Simulation summary

| Crystal | Symmetry | System | Functional | Result |
|---|---|---|---|---|
| Nb1 Ta2 V1 | Fm-3m | - | PBEsol | incompressibility 197 GPa |
| Al1 Hf1 Ir1 Sr1 | F-43m | - | OFR2 | average electron effective mass 0.77 m_e |
| SrMg2Al2 | I4/mmm | on the lattice of SrMg2In2 | PBEsol | density of states N(E) averaged over approximately E<sub>F</sub> ± 0.2 eV 0.497 states/eV per atom |
| Ti3SiC | Pm-3m | - | PBEsol | density of states N(E) averaged over approximately E<sub>F</sub> ± 0.2 eV 0.949 states/eV per atom; modulus of rigidity (Hill average) 50.24 GPa; Young's modulus (Voigt–Reuss–Hill average) 137.5 GPa; elastic constant C<sub>11</sub> 263.1 GPa; elastic constant C<sub>12</sub> 130.3 GPa; elastic constant C<sub>44</sub> 41.63 GPa |